DFT results

With r2SCAN+rVV10 with HSE06 band edges, we obtain for a vacancy on the Se sublattice in ordered Mg0.8Cd0.2Se (P3m1) (Wyckoff 1a (0, 0, 0.72), at the chemical potential limit that most favors the defect) a defect formation enthalpy with the Fermi energy at midgap of 1.51 eV.

Calculations on Hg vacancy in HgCd2SeS2 (Cmc21) (in the growth that favours it most) with r2SCAN+rVV10 with HSE06 band edges (remark: further charges may be stable) yield a defect formation enthalpy with the Fermi energy at midgap of 1.84 eV.

With r2SCAN+rVV10 with HSE06 band edges, we obtain for a substitutional Sc impurity at the Hf site in hafnium disulfide (R-3m) (in the growth regime where the defect forms most readily) (remark: further charges may be stable) a defect formation enthalpy with the Fermi energy at midgap of 0.48 eV.

With r2SCAN+rVV10 with HSE06 band edges, we obtain for a substitutional Nd impurity at the Cu site in MgCu2GeTe4 (I-42m) (in the growth regime where the defect forms most readily) (remark: further charges may be stable) a defect formation enthalpy with the Fermi energy at midgap of 2.74 eV.

Calculations on a substitutional Mg impurity at the Ge site in germanium monoxide (Pca2_1) (in the growth regime where the defect forms most readily) with r2SCAN+rVV10 with HSE06 band edges yield a defect formation enthalpy with the Fermi energy at midgap of 1.32 eV.

With r2SCAN with HSE06 band edges, we obtain for a substitutional Tb impurity at the Cd site in TlCdN3O6 (R3) (assuming phase equilibrium with the bulk decomposition products) (remark: further charges may be stable) a defect formation enthalpy with the Fermi energy at midgap of 1.48 eV.

Calculations on a H interstitial in Ga3Cu3Te4Se2 (C2) (in the growth regime where the defect forms most readily) with r2SCAN+rVV10 with HSE06 band edges yield a defect formation enthalpy with the Fermi energy at midgap of 1.92 eV.

With r2SCAN with HSE06 band edges, we obtain for interstitial H in CaB2C2 (I4/mcm) (in the growth that favours it most) a defect formation enthalpy with the Fermi energy at midgap of 1.04 eV.

With r2SCAN with HSE06 band edges, we obtain for a substitutional N impurity at the O site in MgSr2BaSi2O8 (P-3m1) (6i site at (0.18, 0.82, 0.68), under the growth conditions most favorable for the defect) a defect formation enthalpy with the Fermi energy at midgap of 1.34 eV.

With r2SCAN with HSE06 band edges, we obtain for a vacancy on the O sublattice in ordered In0.5Ga1.5O3 (P-1) (2i site at (0.24, 0.32, 0.4), under the growth conditions most favorable for the defect) (remark: further charges may be stable) a defect formation enthalpy with the Fermi energy at midgap of -0.13 eV.

Calculations on Er on K's site in KErO2 (R-3m) (in the growth that favours it most) with r2SCAN with HSE06 band edges (remark: further charges may be stable) yield a defect formation enthalpy with the Fermi energy at midgap of 0.56 eV.

With r2SCAN+rVV10 with HSE06 band edges, we obtain for a vacancy on the Ga sublattice in CuAu-I ordered In0.5Ga0.5As (in the growth regime where the defect forms most readily) (remark: further charges may be stable) a defect formation enthalpy with the Fermi energy at midgap of 2.12 eV.

With r2SCAN+rVV10 with HSE06 band edges, we obtain for a substitutional Mg impurity at the In site in AlInTe3 (Cc) (in the growth regime where the defect forms most readily) a defect formation enthalpy with the Fermi energy at midgap of 0.24 eV.

Calculations on a vacancy on the Be sublattice in BeGeN2 (Pna2_1) (assuming phase equilibrium with the bulk decomposition products) with r2SCAN with HSE06 band edges (remark: further charges may be stable) yield a defect formation enthalpy with the Fermi energy at midgap of 4.09 eV.

Calculations on S vacancy in WSeS (P-6m2) (in the growth that favours it most) with r2SCAN+rVV10 with HSE06 band edges yield a defect formation enthalpy with the Fermi energy at midgap of 2.28 eV.